At the HSE06 level, the point defect Te<sub>S</sub> (site 2 of 3) in a sheet of HfPt<sub>2</sub>S<sub>3</sub>Se<sub>3</sub> (1/9 substitution) shows an E<sub>vac</sub> − E<sub>VBM</sub> of 6.0 eV.